{"compound": "orthorhombic Fe-Co-Pd-Ni compound Fe₃CoPdNi₇", "space_group": "Pmm2, #25", "system": "+0.75% (001) biaxial strain", "method": "PET-OMat-S (machine-learned potential)", "energy relative to the unstrained structure [meV atom⁻¹]": 0.779, "average in-plane stress (σxx + σyy)/2 (tensile > 0) [GPa]": 1.436}
{"compound": "trigonal ordered WS₀.₇₅Se₁.₂₅", "space_group": "P3m1, #156", "system": "uniaxial strain ε = +2.25% along [0001]", "method": "GFN1-xTB (tight binding)", "energy relative to the unstrained structure [meV atom⁻¹]": 1.990, "σ (uniaxial, tension positive) [GPa]": 1.472}
{"compound": "8H-SiC", "space_group": "P6₃mc, #186", "system": "+2% (0001) biaxial strain", "method": "MEAM (force field)", "energy relative to the unstrained structure [meV atom⁻¹]": 13.79, "average in-plane stress (σxx + σyy)/2 (tensile > 0) [GPa]": 10.38}
{"compound": "orthorhombic ordered TiSi₀.₅Ge₀.₅", "space_group": "Pmma, #51", "system": "+1.5% (100) biaxial strain", "method": "PET-MAD-S 1.6 (machine-learned potential)", "remark": "doubtful: it relaxed to a cell whose proportions differ from the given one's by over 8%", "energy relative to the unstrained structure [meV atom⁻¹]": 1.026, "average in-plane stress (σxx + σyy)/2 (tensile > 0) [GPa]": 0.669}
{"compound": "InS", "system": "sheet, +0.8% biaxial strain in its plane", "method": "revTPSS", "energy relative to the unstrained structure [meV atom⁻¹]": 0.223, "average in-plane stress σ2D (+ tensile, − compressive) [N/m]": 0.586}
{"compound": "wurtzite HgS", "space_group": "P63mc", "system": "-2.4% uniaxial strain along [11-20]", "method": "DFT-PBE", "energy relative to the unstrained structure [meV atom⁻¹]": 2.117, "σ (uniaxial, tension positive) [GPa]": -1.033}
{"compound": "trigonal Cd₂AsCl", "space_group": "P3m1, #156", "system": "+2.4% (0001) biaxial strain", "method": "DFT-PBE", "energy relative to the unstrained structure [meV atom⁻¹]": 7.679, "average in-plane stress (σxx + σyy)/2 (tensile > 0) [GPa]": 1.681}
{"compound": "tetragonal ordered In₀.₆Ga₀.₄As", "space_group": "I4̄m2, #119", "system": "-1.5% (100) biaxial strain", "method": "LAK", "energy relative to the unstrained structure [meV atom⁻¹]": 4.860, "average in-plane stress (σxx + σyy)/2 (tensile > 0) [GPa]": -1.815}
{"compound": "monoclinic W-Mo compound W₅Mo₂", "space_group": "C2/m, #12", "system": "-0.8% (010) biaxial strain", "method": "EAM (force field)", "energy relative to the unstrained structure [meV atom⁻¹]": 3.432, "average in-plane stress (σxx + σyy)/2 (tensile > 0) [GPa]": -4.396}
{"compound": "tetragonal Sr₂TiSnO₆ (strontium titanium tin oxide)", "space_group": "I4/m, #87", "system": "under uniaxial strain of +3% in the [001] direction, other dimensions fixed", "method": "rigid-ion Morse (force field)", "remark": "doubtful", "energy relative to the unstrained structure [meV atom⁻¹]": 8.486, "σ (uniaxial, tension positive) [GPa]": 6.730}
{"compound": "orthorhombic ordered Ge₀.₂₅Si₀.₇₅O₂", "space_group": "Immm, #71", "system": "-1.5% (001) biaxial strain", "method": "rigid-ion Morse (force field)", "energy relative to the unstrained structure [meV atom⁻¹]": 8.485, "average in-plane stress (σxx + σyy)/2 (tensile > 0) [GPa]": -10.80}
{"compound": "TiNi3GeSi3", "space_group": "Pm", "system": "+4.5% biaxial strain in the (001) plane, other dimensions held", "method": "PET-OMat-S (machine-learned potential)", "remark": "doubtful: it relaxed to a cell whose proportions differ from the given one's by over 8%", "energy relative to the unstrained structure [meV atom⁻¹]": 44.35, "average in-plane stress (σxx + σyy)/2 (tensile > 0) [GPa]": 10.36}
{"compound": "tetragonal Sc₄YN₅ (scandium yttrium nitride)", "space_group": "I4/mmm, #139", "system": "uniaxial strain ε = -0.5% along [001]", "method": "PET-OMat-S (machine-learned potential)", "energy relative to the unstrained structure [meV atom⁻¹]": 0.330, "σ (uniaxial, tension positive) [GPa]": -1.700}
{"compound": "hexagonal LiFeO₂ (lithium iron oxide)", "space_group": "P6₃mc, #186", "system": "(0001) biaxial strain, ε∥ = +1.5%, ε⊥ = 0", "method": "MACE-MPA-0 (machine-learned potential)", "remark": "not the ground state", "energy relative to the unstrained structure [meV atom⁻¹]": 4.968, "average in-plane stress (σxx + σyy)/2 (tensile > 0) [GPa]": 5.330}
{"compound": "hexagonal Pt-Au-Zn compound Pt₆Au₅Zn", "space_group": "P6̄m2, #187", "system": "-0.8% (101̄0) biaxial strain", "method": "PET-MAD-S 1.6 (machine-learned potential)", "energy relative to the unstrained structure [meV atom⁻¹]": 1.585, "average in-plane stress (σxx + σyy)/2 (tensile > 0) [GPa]": -1.968}
{"compound": "rhombohedral Hg₂Zn₅S₆Te", "space_group": "R3m, #160", "system": "(0001) biaxial strain, ε∥ = +2%, ε⊥ = 0", "method": "Stillinger-Weber (force field)", "energy relative to the unstrained structure [meV atom⁻¹]": 12.71, "average in-plane stress (σxx + σyy)/2 (tensile > 0) [GPa]": 4.278}
{"compound": "tetragonal K₂SbNbO₆", "space_group": "P4/mmm, #123", "system": "-0.8% (001) biaxial strain", "method": "DFT-PBEsol", "energy relative to the unstrained structure [meV atom⁻¹]": 2.620, "average in-plane stress (σxx + σyy)/2 (tensile > 0) [GPa]": -3.620}
{"compound": "NbW2MoSi8", "space_group": "P2/m", "system": "+1% biaxial strain in the (010) plane", "method": "PET-OMAD-S (machine-learned potential)", "energy relative to the unstrained structure [meV atom⁻¹]": 3.375, "average in-plane stress (σxx + σyy)/2 (tensile > 0) [GPa]": 4.004}
{"compound": "trigonal ZrSnS₂Se₂", "space_group": "P3m1, #156", "system": "uniaxial strain ε = +1% along [11̄00]", "method": "PBE+D3(BJ)", "energy relative to the unstrained structure [meV atom⁻¹]": 0.782, "σ (uniaxial, tension positive) [GPa]": 1.088}
{"compound": "LaGdB12", "space_group": "Fm-3m", "system": "-1% uniaxial strain along [110]", "method": "MACE-MPA-0 (machine-learned potential)", "energy relative to the unstrained structure [meV atom⁻¹]": 0.607, "σ (uniaxial, tension positive) [GPa]": -1.903}
{"compound": "orthorhombic ordered Mo₀.₅W₀.₅O₃", "space_group": "Amm2, #38", "system": "+1.6% (001) biaxial strain", "method": "DFT (r2SCAN)", "remark": "doubtful: it includes the strain energy of another functional's geometry", "energy relative to the unstrained structure [meV atom⁻¹]": 7.246}
{"compound": "monoclinic InGaO₃ (indium gallium oxide)", "space_group": "Cm, #8", "system": "+0.75% [010]/[100] shear strain", "method": "SevenNet-l3i5+D3(BJ) (machine-learned potential)", "energy relative to the unstrained structure [meV atom⁻¹]": 0.067, "shear stress σs [GPa]": 0.240}
{"compound": "WMoS4", "system": "sheet, +1% uniaxial strain in its plane, at right angles to a shortest lattice vector", "method": "CHGNet 0.3.0 (machine-learned potential)", "energy relative to the unstrained structure [meV atom⁻¹]": 0.448, "in-plane uniaxial stress (+ tensile, − compressive) [N/m]": 0.472}
{"compound": "tetragonal ordered Sc₀.₇₅Al₀.₂₅N", "space_group": "I4/mmm, #139", "system": "+0.5% (001) biaxial strain", "method": "DFT-PBEsol", "energy relative to the unstrained structure [meV atom⁻¹]": 0.655, "average in-plane stress (σxx + σyy)/2 (tensile > 0) [GPa]": 2.152}